With vdW-DF-cx, we obtain for PbSiCSn [Pmm2] a formation energy of 0.4 eV per atom.

Calculations on CoFe [R$\bar{3}$m] with MACE-MPA-0 (machine-learned potential) yield a formation energy of 0.1 eV per atom.

With r2SCAN, we obtain for MgCdZn$_{2}$O$_{4}$ [C2] (C2 ordered phase) a formation energy of -1.8 eV per atom.

With optB88-vdW, we obtain for IrPt$_{3}$GeSi$_{3}$ [Pm] a formation energy of -0.5 eV per atom.

Calculations on ZrCoSi2 [Pmn21] with PET-OMat-S (machine-learned potential) yield a formation energy of -0.6 eV per atom.

With PBE+U, we obtain for Ni$_{2}$In$_{2}$O$_{5}$ [Cmc2$_{1}$] a formation energy of -1.5 eV per atom.

Calculations on TiTa$_{2}$NbC$_{4}$ [P2/m] with PBE (remark: doubtful: it includes the strain energy of another functional's geometry) yield a formation energy of -0.8 eV per atom.

Calculations on MgS$_{2}$ [R$\bar{3}$m] (C2/m starting geometry) with PBE yield a formation energy of -0.8 eV per atom.

Calculations on AuSbAsI [R3m] with PET-MAD-S 1.6 (machine-learned potential) yield a formation energy of 0.1 eV per atom.

Calculations on TaNbMo$_{3}$ [Cm] with PBEsol yield a formation energy of -0.1 eV per atom.

With r2SCAN, we obtain for TaSbO$_{5}$ [I4mm] a formation energy of -2.1 eV per atom.

Calculations on As$_{8}$S$_{9}$ [R$\bar{3}$m] with PBE+D3(BJ) yield a formation energy of -0.2 eV per atom.

With PBEsol, we obtain for PbHfO$_{2}$ [R3m] a formation energy of -2.0 eV per atom.

With LDA, we obtain for Si$_{5}$GeSb$_{8}$ [Cc] a formation energy of 0.3 eV per atom.

With SevenNet-l3i5 (machine-learned potential), we obtain for Pt$_{4}$GeSi [Pmc2$_{1}$] a formation energy of -0.5 eV per atom.

Calculations on HfMoNbSe6 [P3m1] with LDA (remark: doubtful: it includes the strain energy of another functional's geometry) yield a formation energy of -0.8 eV per atom.

Calculations on trigonal Au2 Ga1 Sc1 Se4 [P-3m1, trigonal] with PBEsol (remark: doubtful: it includes the strain energy of another functional's geometry) yield a formation energy of -0.6 eV per atom.

Calculations on Cs$_{2}$PbGeBr$_{6}$ [Fm$\bar{3}$m] with PET-OMat-S+D3(BJ) (machine-learned potential) yield a formation energy of -1.5 eV per atom.

Calculations on HfWN2 [P-3m1] with PBE yield a formation energy of -0.7 eV per atom.

Calculations on Fe$_{2}$CoPd$_{3}$Ni$_{2}$ [Pmmm] with MACE-MPA-0 (machine-learned potential) yield a formation energy of 0.0 eV per atom.

With PBEsol, we obtain for In$_{4}$AsSb$_{3}$ [P$\bar{4}$m2] a formation energy of -0.1 eV per atom.

With PBEsol, we obtain for PtGeSeTe [R3m] a formation energy of -0.1 eV per atom.

With PBEsol, we obtain for SrW$_{6}$O$_{18}$ [P6/mmm] a formation energy of -2.3 eV per atom.

Calculations on BaTi$_{2}$HfO$_{6}$ [R32] with PBE yield a formation energy of -2.8 eV per atom.

With r2SCAN+D3(BJ), we obtain for Al3P2As [P3m1] a formation energy of -0.7 eV per atom.

With rev-vdW-DF2, we obtain for Pb2SSe [P4/nmm] (started as Pmn21) a formation energy of -0.6 eV per atom.

Calculations on Hg4S2SeTe [P1] (P1 order with 50% unlike pairs) with PBE yield a formation energy of -0.3 eV per atom.

Calculations on LiSrAlF6 [P312] with r2SCAN+D3(BJ) (remark: doubtful: it includes the strain energy of another functional's geometry) yield a formation energy of -3.9 eV per atom.

Calculations on corundum-type gallium(III) oxide with SevenNet-0+D3(BJ) (machine-learned potential) yield a formation energy of -1.9 eV per atom. Experiment gives Ga2O3 (β, C2/m) a formation enthalpy of -260.3 kcal/mol, or -2.258 eV/atom (298 K).

Calculations on sodium telluride [P6$_{3}$/mmc] with PBEsol yield a formation energy of -0.8 eV per atom. When Na2Te (CaF2 type, Fm-3m) is measured, the formation enthalpy is -82 kcal/mol (298 K).

With PBE, we obtain for CuZn$_{5}$O$_{6}$ [P3m1] a formation energy of -1.2 eV per atom.

Calculations on Hf2NS [P4/mmm] with PET-OMAD-S (machine-learned potential) yield a formation energy of -1.3 eV per atom.